DFT results

molybdenum phosphide (P$\bar{6}$m2), Cd diffusion by exchange with a vacancy, occupying the P lattice site, associated with a missing P atom by r²SCAN (remark: this method missed its lab check) => E$_{a}$ for diffusion at constant c$_{v}$ 1.78 eV
OH-terminated SiO$_{2}$(101) (α-cristobalite, single silanols, 4.9 OH nm⁻²), etch step (*CH2)SiF3 + HCl(g) → *CH3 + SiClF3(g) (HCl breaking the last Si-C back bond), computational cell spanning 1.63 nm² in the surface plane by r²SCAN+rVV10 => ZPE correction to the activation energy from the adsorbed state -0.04 eV, ZPE correction to E$_{TS}$ (referenced to the separated reactants) 0.01 eV, ZPE correction to the reactant adsorption energy 0.05 eV, ZPE contribution to the overall reaction energy (reactants and products both separated) 0.11 eV
amorphous In-Ga-Zn oxide (In:Ga:Zn = 1:3:6), Ga atom (with a share of the trapped electrons; neighbours O at 1.90, 1.92 and 1.96 Å; nearest metal Zn at 2.43 Å; 3.41 Å from the defect) at interstitial H (charge -1; as a hydroxyl; nearest metals Ga at 2.5 Å, Zn at 2.5 Å, In at 3.0 Å, In at 3.0 Å and Ga at 3.0 Å) by HSE06 ΔSCF on r²SCAN geometries (remark: not checked against measurements; a learned potential made the glass; it may ionize in a larger cell; metals trap two of the electrons, and in HSE06 such forms are almost never as stable as charge +1; without the cell's charged background, about 0.2 eV higher per unit of positive charge) => Ga 2p core-level shift (CLS) from the mean Ga binding energy in the pristine film -0.98 eV
3C-silicon carbide, Si-site vanadium, 3C polytype, charge -1, spin 1, about Td symmetry, nucleus: Si with 4 C at 1.89 Å, 5.34 Å from the atom with the most spin, mean of 12 alike by DD-PBE0 on HSE06 geometries (remark: the isotropic part lacks core polarization) => ²⁹Si isotropic hf coupling (A$_{xx}$ + A$_{yy}$ + A$_{zz}$)/3 -0.63 MHz, ²⁹Si dipolar hyperfine coupling T (A∥ = a$_{iso}$ + 2T) -0.09 MHz
antipolar orthorhombic (Pbca) HfO2 with La on 9.38% of the cation sites and V on 9.38% of the cation sites, stress-free, one quasi-random Hf26La3V3O64 cell by r²SCAN+rVV10 => average Bader charge of La 2.15 e, average Bader charge of Hf 2.72 e, average Bader charge of V 2.34 e, average Bader charge of O -1.32 e
monoclinic hafnia (P2$_{1}$/c), O-site S neighboring Hf-site Sr, charge +1, spin 1/2, on the O site with 3 Hf at a mean 2.08 Å, about C1 symmetry, nucleus: Sr with 6 O at 2.25 to 2.51 Å and 1 S at 2.74 Å, part of the defect, 2.74 Å from the atom with the most spin by PBEsol on HSE06 geometries (remark: this charge is never the stable one; the isotropic part lacks core polarization) => ⁸⁷Sr Fermi contact constant a -0.47 MHz, b(⁸⁷Sr) (hyperfine convention A∥ = a + 2b) -2.10 MHz
Mo(110) with no preadsorbed species, band of the antisymmetric deformation of CH3 bonded to N (the higher in wavenumber of 2 such; 2 modes per cell) at the reacting site before the step NMe2* + H* → HNMe2 (earlier: HNMe2 dissociates at a bond to H), cell covering 1.1 square nanometres by rev-vdW-DF2 (remark: such values missed their lab check in r2SCAN+rVV10) => intensity-weighted harmonic frequency ΣI_iω_i/ΣI_i 1431 cm^-1
amorphous GaZnO_x (Ga/Zn = 5/1), O atom (bonded to 2 Ga and 1 Zn; 3.36 Å from the defect) at interstitial H (charge +1; as a hydroxyl; nearest metals Ga at 2.3 Å, Zn at 2.3 Å, Ga at 2.7 Å, Ga at 3.0 Å and Ga at 3.6 Å) by r²SCAN (remark: such values missed their lab check; a learned potential made the glass) => ¹⁷O quadrupolar coupling constant C_Q 6.16 MHz, electric field gradient asymmetry parameter 0.59
bare (10$\bar{1}$0) surface of AlN, band of the antisymmetric Al-N stretch of N bonded to three Al and Hf (the 3rd highest in wavenumber of 3 such; one mode per cell) at the reacting site after the step Hf(NMe2)4 → Hf(NMe2)3* + NMe2*, cell covering 0.9 square nanometres by rev-vdW-DF2 (remark: not checked against measurements; the product may have lower forms) => infrared intensity I$_{⊥}$ (per cell, field perpendicular to the surface plane) 0.7 km/mol
Al$_{2}$Sc (Fd$\bar{3}$m), free-standing (110) nanofilm (thickness 1.16 nm), 9-layer slab, Al-terminated on both sides by r²SCAN => relaxed d_1,2 (top layer = 1) 1.180 angstrom, relaxed d_2,3 (top layer = 1) 1.413 angstrom, relaxed d_3,4 (top layer = 1) 1.335 angstrom
silicon vacancy with 3 added hydrogen atoms near the interface of Si$_{4}$O$_{5}$N$_{2}$ on silicon(001), located in Si, interface 1 at a distance of 3.4 Å by r²SCAN (remark: one site in one model; shallow levels aren't counted) => q(E$_{F}$ = E$_{VBM}$), Si 0.00 e, stable charge state at the Si CBM -1 e
uncovered Ni(111) surface, etch step CF4(g) → CF3 (on 1 Ni) + F (on 3 Ni) (CF4 breaking its C-F bond), simulation cell with a 0.83 nm² cross-section parallel to the surface by r²SCAN+rVV10 => interatomic F-C distance in the activated complex (bond cleaved by the reaction) 1.95 angstrom, lower bound on the imaginary-mode wavenumber of the transition state 415 cm^-1
amorphous GaZnO_x (Ga/Zn = 2/1), O atom (neighbours Ga at 1.83 Å (which has 4 O), Ga at 1.89 Å (5 O), Zn at 1.94 Å (4 O)), undefected host, quenched structure no. 6, broadening width 1 eV, energies corrected to reproduce the experimental peak in ZnO by r²SCAN with a full core hole (remark: not checked against measurements; a learned potential made the glass) => σ$_{peak}$ (O K-edge absorption, 1st of 2 peaks) 1.21 Mb, cross section at the 2nd of 2 maxima in the O K-edge NEXAFS 0.41 Mb
Si-terminated IrSi(011) (axes b < a < c) with 5.1 Cl per nm² preadsorbed plus adsorbed atomic H, 1.57 nm² of surface per periodic cell by r²SCAN+rVV10//rev-vdW-DF2 (remark: the same calculation in rev-vdW-DF2 missed its lab check on clean surfaces) => reaction energy of formation from gaseous H$_{2}$ -0.76 eV, change in adsorption energy relative to the clean surface (positive = weaker binding) -0.24 eV
amorphous indium gallium zinc oxide with an atomic ratio of In:Ga:Zn = 2:1:1, O atom (bonded to 3 In and 1 Zn; 2.61 Å from the defect) at interstitial H (charge -1; as H on metal; nearest metals In at 1.8 Å, Ga at 1.9 Å, Ga at 2.7 Å, Ga at 3.2 Å and In at 3.2 Å) by LAK on r²SCAN geometries (remark: such values missed their lab check; a learned potential made the glass; the structure isn't a minimum in HSE06; usually not the lowest form at this charge; includes a lasting rearrangement of the glass) => ¹⁷O quadrupolar coupling constant C_Q 2.27 MHz
parallel-plate capacitor of wurtzite-type AlN(0001) with both Pt(111) plates grounded, 8 cation planes thick, fcc Pt strained to fit the film, abrupt single-domain model, with 1 N added for each outermost cation at its top interface, at the bottom electrode by RPBE on r²SCAN+rVV10 geometries (remark: the same calculation in r2SCAN+rVV10 missed its lab check; an electrode reconstructed; includes any change in the interface's bonding) => change in electron Schottky barrier height on polarization reversal (P away from minus toward the electrode) -0.08 eV